Calculated properties

hybrid DFT (HSE06) run on RbMnCl4 (space group R-3) finished: largest atom-resolved magnetic moment = 3.70 Bohr magnetons, saturation magnetic polarisation Js = 0.26 T, energy of the lowest non-ferromagnetic order relative to the ferromagnetic state = 14 meV per magnetic atom
r2SCAN+D4 run on ordered Cl₂BrO (space group C2/m, monoclinic) finished: volume = 26.0 Å³/atom
r2SCAN+rVV10 run on Be2H(NH2)Br2 (space group C2) finished: exfoliation energy = 13.5 meV/Å²
hybrid DFT (HSE06) run on B₂BiNaO₆ (space group Pa3̄, cubic) finished: calculated Eg (direct) = 3.47 eV
the free ion's multiplets run on SmInSn2 (space group P4/mmm) finished: effective magnetic moment of the free f ion at 300 K = 1.6 Bohr magnetons
DFT (r2SCAN) run on HKNiSe₂ (space group P2₁/m, monoclinic) finished: volume = 23.2 Å³/atom
PBEsol+DMFT at 600 K run on CrO (space group I4/mmm), double counting: following, kelvin: 600 finished: proportion of states on the magnetic ions at the poorer edge of the DMFT band gap, defined as 0 if the gap is absent or set by a broad band = 0.0 %, DMFT average long-lived local moment per Cr atom = 3.8 Bohr magnetons
r2SCAN+U run on MnO2 (space group P2/m) finished: density = 4.85 g/cm3, signed distance to the hull of all other phases (positive above) = 17 meV/atom; vs experiment: MnO2 (pyrolusite (β), P42/mnm): density 5.06 g/cm³ (pure material)
optB86b-vdW run on AcCs₂Te₂ (space group R3̄m, rhombohedral) finished: volume = 54.7 Å³/atom
r2SCAN+rVV10 run on CsMgSb (space group P4/nmm, tetragonal) finished: magnetic moment per atom = 0.00 μB/atom
DFT (r2SCAN) run on F₆IrPd (space group R3̄, rhombohedral) finished: largest atom-resolved magnetic moment = 1.35 Bohr magnetons, saturation magnetic polarisation Js = 0.00 T
DFT (r2SCAN) run on S₃UV (space group Pnma, orthorhombic) finished: largest atom-resolved magnetic moment = 2.16 Bohr magnetons, saturation magnetic polarisation Js = 0.59 T